Calculated properties

formula	space group	case	functional	remark	result
Ti4TaAl5	P2/m	(110) surface, 7.7 Å film	r²SCAN	-	average nearest-neighbor distance 2.703 Å; slab thickness between the outermost nuclei 7.022 Å; minimum distance between any two atoms 2.576 Å
monoclinic Al2Te2BrI	Cm	phosphorus replacing tellurium (P_Te) (site 1 of 2), substitution level 1/12	PET-OMAD-S+D3(BJ) (machine-learned potential)	-	substitutional energy 0.79 eV
tetragonal Hg2SiS4(101)	I-42m	15.1 Å slab	HSE06	-	γ_surf 0.12 J/m2
orthorhombic AlGaBi2O8	Immm	-	vdW-DF3-opt2	-	incompressibility 168 GPa
orthorhombic TiV2C2	Immm	nitrogen replacing carbon (N_C), 12.5% N doping	r2SCAN-L	-	DOS near EF (about ±0.4 eV) 0.449 states/eV per atom
Ba8Sr6Ir	R-3	-	r²SCAN	-	DOS near EF (about ±0.4 eV) 1.228 states/eV per atom
rhombohedral InTeS2(11-20)	R-3m	5.7 Å slab	r2SCAN+D3(BJ)-ATM	-	γ_surf 0.50 J/m2
Ag3Zn3Al	P63/m	neutral Al-on-Zn antisite, 28-atom cell	N12	-	DOS near EF (about ±0.4 eV) 0.249 states/eV per atom
trigonal RbPbSbCl6	P312	-	r²SCAN	-	lattice parameter along the a axis 7.268 Å; lattice parameter c 6.987 Å
tetragonal Hf8Mo3WPb4	I4/mmm	-	PET-OMat-S (machine-learned potential)	doubtful: it relaxed to a cell whose proportions differ from the given one's by over 8%	incompressibility 96 GPa
monoclinic Bi3InTe6	Cm	-	B3PW91	-	theoretical largest Eg near the Fermi energy 0.863 eV; theoretical HOMO-LUMO energy gap ΔEHL 0.863 eV
monoclinic Na5HCl2F2	C2/m	-	SevenNet-0+D3(BJ) (machine-learned potential)	-	G_Hill 19.58 GPa; Hill Young's modulus EH 47.61 GPa; maximum zone-centre phonon frequency ω_max of the modelled cell 736.4 cm⁻¹; polycrystalline Poisson's ratio ν (Hill average) 0.216; isotropic aggregate VP 4.868 km/s; S-wave velocity of the polycrystalline material 2.930 km/s
Sn2Ge5	Cm	P substituting for Ge (site 3 of 10), 1 in 30	HSE06	doubtful	substitutional energy 0.26 eV
hexagonal Mn10Ge3Si3	P-62m	neutral nitrogen in an interstitial position (N_i), 32-atom supercell, referenced to the pure elements	HSE06	doubtful: it includes the strain energy of another functional's geometry	energy of formation 0.32 eV
tetragonal ThNI	P4/nmm	free-standing 2D crystal, 3 ML	r2SCAN+D3(BJ)	-	average nearest-neighbor distance 2.737 Å; vertical distance between the top and bottom atoms 24.88 Å; average interlayer spacing 9.309 Å
tetragonal Mg4In4Sn	I4/mmm	-	MACE-MPA-0 (machine-learned potential)	-	frequency of the lowest Γ-point optical mode (negative values denote imaginary frequencies) 39.58 cm⁻¹
L21 NbRu2Al	-	calcium replacing niobium (Ca_Nb), substitution level 1/8	r2SCAN+SOC	-	DOS near EF (about ±0.4 eV) 0.478 states/eV per atom
orthorhombic Zr5FePt2(010)	Pbam	10.3 Å slab	rMS-RPBEl	-	vacuum work function 3.33 eV
tetragonal NiAu	P4/nmm	-	PBEsol	doubtful: the k-mesh, or the interpolation on it, may be too coarse	net magnetization 0.21 μB per atom
monoclinic Pd5Ag7(100)	C2/m	12.9 Å slab	SevenNet-0 (machine-learned potential)	-	γ_surf 1.19 J/m2
orthorhombic KCuS	Pnma	iodine replacing sulfur (I_S), substitution level 1/8	PBEsol	doubtful: the moment doesn't fit the electron count, so bands are partly filled on this k-mesh	net spin magnetic moment per cell 0.779 Bohr magnetons; maximum site-projected spin moment 0.062 Bohr magnetons
monoclinic CdZn3S3Te(010)	Cm	9.9 Å slab	PET-MAD-S 1.6+D3(BJ) (machine-learned potential)	-	γ_surf 0.37 J/m2
blue gold (AuIn2)	-	tungsten replacing gold (W_Au), substitution level 1/8	r²SCAN	-	DOS near EF (about ±0.4 eV) 0.370 states/eV per atom
monoclinic AgTeSe4	P2/c	-	r²SCAN	-	DOS near EF (about ±0.4 eV) 0.416 states/eV per atom
SrCa2Mg2Ga2	R-3m	(11-20) surface, 7.3 Å film	PBEsol	-	vacuum work function 3.24 eV
hexagonal Mn6IrCo	P-6m2	zinc replacing cobalt (Zn_Co), substitution level 1/6	HSE06	-	DOS near EF (about ±0.4 eV) 0.663 states/eV per atom
monoclinic Ag3AuS2	C2/c	-	r²SCAN	-	theoretical largest Eg near the Fermi energy 1.072 eV; theoretical HOMO-LUMO energy gap ΔEHL 1.072 eV
trigonal Tl2CrF6(11-20)	P-3m1	8.7 Å slab	PBEsol	-	net magnetization 0.22 μB per atom
tetragonal CuPN2	I-42d	scandium replacing copper (Sc_Cu), substitution level 1/8	PBEsol	-	net spin magnetic moment per cell 0.085 Bohr magnetons; maximum site-projected spin moment 0.028 Bohr magnetons
Rb2TaF2Br4	C2/m	-	PET-MAD-S 1.6 (machine-learned potential)	-	G_Hill 6.58 GPa; Hill Young's modulus EH 16.40 GPa; polycrystalline Poisson's ratio ν (Hill average) 0.247; isotropic aggregate VP 2.128 km/s; S-wave velocity of the polycrystalline material 1.234 km/s; Debye temperature derived from elastic moduli 130.8 K
monoclinic MgAg2GeSe4	C2	-	r2SCAN-L	-	optical absorption threshold at 10 per micron 1.806 eV; reflectance R at λ = 589 nm 28.77 %; real part of the complex refractive index at 589 nm 2.755; imaginary part of the refractive index at 589 nm 1.170; real part of the complex refractive index at 193 nm 2.099; imaginary part of the refractive index at 193 nm 1.955
cubic WMo3	Pm-3n	-	HSE06	-	DOS near EF (about ±0.4 eV) 0.404 states/eV per atom